Computed values

HSE06 predicts that a C dangling bond (backed by three Si, a C adatom over a second-layer C) near the interface of nitrided SiO2 on the polar faces of 4H-SiC (0.5 Å into the amorphous SiO2 from interface 1, the Si face, (0001), of 4H-SiC against nitrided SiO2, total charge 0, reaction: C• + H2 → C-H + H) (remark: one path at one site in one model; this method missed its lab check) has an IS energy referenced to the separated reactants, neutral dangling bond and gas-phase H2 of 0.05 eV, a saddle-point energy relative to the neutral dangling bond and H2 at infinite separation of 0.37 eV, an E_FS relative to neutral DB + H2(g) of -0.06 eV and a reaction energy for infinitely separated reactants and products of -0.10 eV.
RPBE//rev-vdW-DF2 predicts that CH2CHCHCO(a) → CHCHCHCO(a) + H(a) on the Ru(0001) facet (remark: not checked against measurements) has a ΔE_r (each adsorbed species calculated separately) of -0.24 eV.
LAK on r²SCAN geometries predicts that an O atom (bonded to 2 Ga and 1 Zn at 1.83 to 1.94 Å) in low-density amorphous InGaZnO4 (4.75 g/cm³) (no defects, quench #3) (remark: such values missed their lab check; a learned potential made the glass) has a NQCC C_Q for ¹⁷O of 4.18 MHz.
r²SCAN+rVV10 gives one Ar atom in amorphous SiN:H network in which H makes up 20% of the atoms (Si44N62H26 cell) (transition structure at the bottleneck site of one cell, centred 1.69 Å from the nearest atom of the original gas-free glass, encircled by 9 Si and 9 N ring atoms, nearest contact argon to hydrogen at 2.23 Å) (remark: the glass is a bond-switching model) a highest harmonic normal-mode frequency of the gas species with the glass network fixed of 260 cm^-1 and a 2nd highest guest harmonic frequency in the frozen-host approximation of 190 cm^-1.
vdW-DF2 gives Pt(acac)2 adsorbed on bare Cu(111) (coverage 0.67 per nm², intact) (remark: the same calculation in r2SCAN+rVV10 missed its lab check) an adsorbate binding energy E_b (more negative = stronger binding) of -1.20 eV.
r²SCAN+rVV10//rev-vdW-DF2 gives an adlayer of CHC on Mo/N-terminated β-Mo2N(001) (1.08 nm² cell) (remark: not checked against measurements) an average formation energy per adsorbed species at 0.9 per square nanometre, relative to CH4 and H2 in the gas phase of 2.37 eV, an average formation energy per adsorbed species at 1.9 per square nanometre, relative to CH4 and H2 in the gas phase of 2.43 eV, an average formation energy per adsorbed species at 3.7 per square nanometre, relative to CH4 and H2 in the gas phase of 2.36 eV, an average formation energy per adsorbed species at 5.6 per square nanometre, relative to CH4 and H2 in the gas phase of 2.41 eV, an average formation energy per adsorbed species at 6.5 per square nanometre, relative to CH4 and H2 in the gas phase of 2.72 eV and an average formation energy per adsorbed species at 7.4 per square nanometre, relative to CH4 and H2 in the gas phase of 2.98 eV.
HSE06//r²SCAN+rVV10 predicts that initially unpassivated, dimerized germanium (100) in the buckled p(2×2) structure, after taking up 0.8 HF per nm² by adsorption (cell area 1.28 nm²) (remark: r2SCAN+rVV10 missed its lab check on level shifts) has an E_vac(modified) − E_vac(unmodified), each relative to the potential deep in the slab of 0.31 eV.
r²SCAN+rVV10//rev-vdW-DF2 gives HCN(a) → CH(a) + N(a) on the Si-terminated (10-12) face of TaSi2 (remark: not checked against measurements; the surface itself rearranges) a ΔE_r (each adsorbed species calculated separately) of -1.03 eV.
r²SCAN ΔSCF predicts that substitutional technetium in elemental silicon (charge -1, atom: Si with 1 Tc at 2.33 Å and 3 Si at 2.36 Å, 2.3 Å from the defect) (remark: such values missed their lab check; one k-point can split like atoms by about 0.3 eV; the frozen core may make Si's shifts 10 to 20% too large) has a Si 2p XPS chemical shift relative to the defect-free host of -0.85 eV, an initial-state component of the silicon 2p XPS chemical shift, referenced to the defect-free host of -0.82 eV and a final-state contribution to the Si 2p core-level shift relative to the perfect crystal of -0.03 eV.
r²SCAN + transition-state theory gives amorphous indium zinc oxide (In:Zn = 1:3 in atomic ratio) with interstitial hydrogen (S5 (153-atom structural model)) (remark: a learned potential made the glass; the activation energy is too high, to judge by measurements) an E_a(D) of the defect (q = +1, 100–400 °C) of 1.29 eV and a log10 of the diffusion pre-exponential factor D_0 in cm²/s, charge state +1, 100 to 400 °C of -2.0.
B2GP-PLYP-D3(BJ)//ωB97X-D3(BJ) gives H atom elimination from GeHF2 upon gas-phase electron capture to leave the GeF2⁻ anion (remark: not checked against measurements) a thermochemical reaction threshold ΔE(0 K) of 0.24 eV.
LAK ΔSCF on r²SCAN geometries predicts that an O atom (neighbours Ga at 1.91 Å (which has 4 O), Zn at 2.08 Å (4 O), In at 2.25 Å (5 O), In at 2.31 Å (5 O); 2.26 Å from the defect) at an O vacancy (charge +2; the missing O was bonded to 1 In and 2 Ga; nearest metals In at 2.2 Å, Ga at 2.2 Å, Ga at 2.3 Å, In at 3.4 Å and Zn at 3.4 Å) in amorphous oxide with a metal composition of In:Ga:Zn = 2:3:1 (remark: not checked against measurements; a learned potential made the glass; without the cell's charged background, about 0.2 eV higher per unit of positive charge) has an O 1s binding energy relative to the average for oxygen in the defect-free film of 0.51 eV.
r²SCAN+rVV10 predicts that one H2 molecule in phosphosilicate glass (PSG) with P:Si = 1:8 (Si32P4O74 model) (saddle-point configuration at one model cell's migration bottleneck, inside a ring containing 7 Si, 1 P and 8 O, centre 2.16 Å from the nearest atom of the guest-free glass, minimum guest–host distance 2.18 Å (H–O)) (remark: the glass is a bond-switching model) has a molecular Bader charge of 0.00 e, an intramolecular bond distance of 0.741 Å, a maximum atomic displacement of the glass of 0.33 Å and a deformation energy of the glass of 0.18 eV.
rev-vdW-DF2 gives Al(CH3)I* on Al-terminated Al3Ta(110) (remark: this method missed its lab check) an E_f (vs. Al(s), CH4(g), HI(g), H2(g)) of -1.46 eV.
optB88-vdW//r²SCAN+rVV10 predicts that the reaction Hf(NMe2)4 → C8H23HfN4* + H* (by C-H scission; Hf(NMe2)4 = tetrakis(dimethylamido)hafnium) on bare WC(0001), ending in W (supercell area of 0.88 nm²) (remark: r2SCAN+rVV10 missed its lab check on barriers; crowded by its periodic images) has an activation barrier from the adsorbed state of 0.65 eV and an apparent activation energy relative to the separated reactants of -2.95 eV.
harmonic transition-state theory on RPBE//rev-vdW-DF2 gives SiH3OC(CF3)(CHC(CF3)(O))* → SiH2OC(CF3)(CHC(CF3)(O))* + H* on Ir(211) (remark: a pose with a barely broken bond is lower; it probably has a faster way to split; the saddle is mainly another motion than the bond's breaking) a common logarithm of the rate constant of the back reaction in s⁻¹ per site, at 300 °C and unit coverages of -1.0.
ωB97X-D3(BJ) gives gaseous AlEtCl⁻ (singlet, anion of: chloro(ethyl)aluminium) a distance between the central Al atom and a coordinating C atom of 2.040 Å, an interatomic distance d(Al-Cl) of 2.298 Å and a C–Al–Cl angle of 95 degrees.
HSE06 on r²SCAN+rVV10 geometries gives a free-standing (001) slab of tetragonal (P42/nmc) Hf0.5Zr0.5O2 with 4 cation layers (indexed with a = 3.6 Å, b = 3.6 Å, c = 5.2 Å, alternating Hf/Zr layers, no adsorbates) (remark: not checked against measurements; it may have no barrier to the lower form; only metastable; the k-mesh can miss a band edge) an electron affinity measured from the bulk E_C to the mean of the two surface vacuum levels of 2.87 eV.
r²SCAN+rVV10//rev-vdW-DF2 predicts that MoO2I adsorbed on Si-terminated Mo5Si3(110) (remark: the same calculation in rev-vdW-DF2 missed its lab check on binding energies) has a free energy of adsorption with harmonic vibrational contributions at 200 °C and 10 Pa of -3.26 eV, a free energy of adsorption with harmonic vibrational contributions at 300 °C and 10 Pa of -2.94 eV and a free energy of adsorption with harmonic vibrational contributions at 400 °C and 10 Pa of -2.63 eV.
r²SCAN+rVV10 gives a 4-atom Ru cluster on the bare RuO2(110) surface (lowest-energy structure found, unreacted with the surface) (remark: this method missed its lab check; rests on an intact structure that is metastable against reacting with the surface; the slab's magnetism may be an artefact) an energy required to detach a single atom from the cluster onto the bare surface as an isolated adatom of 2.31 eV and a fragmentation energy into adsorbed clusters of 2 and 2 atoms of 2.47 eV.
r²SCAN+rVV10 predicts that the band of the bend of OH bonded to Al (mixed with the Al-O stretch of OH bonded to Al; torsion of OH2 bonded to Al; the lower in wavenumber of 2 such; 7 modes per cell) on AlN(0001) with a full mixed monolayer on the first-layer Al atoms (75% OH, 25% H2O) (simulation cell of 1.0 nm²) (remark: the slab has an unscreened polarization field; noisy force constants) has a relative contribution of the named vibration to the band of 57 %.
r²SCAN+rVV10//PBE0-D3(BJ) gives the gas-phase reaction Al(Me-amd)(C2H5)2 → Al(Me-amd)(C2H5)(CH2) + CH3 (Me-amd: N,N'-dimethylacetamidinate) (remark: not checked against measurements) a reaction enthalpy Δ_rH at T = 298 K of 316.8 kJ mol⁻¹.
ωB97M-V without VV10//ωB97X-D3(BJ) predicts that gaseous GaMe2(OMe) (name: methoxodimethylgallium) (remark: not checked against measurements) has an α_iso (static, electronic) of 10.7 Å³.
CCSD(T)//PBE0-D3(BJ) gives the gas-phase reaction Si(OMe)3(StBu) → Si(OMe)3(SH) + Me2C=CH2 (remark: not checked against measurements) a reaction enthalpy ΔH_r at T = 298 K of 75.5 kJ mol⁻¹.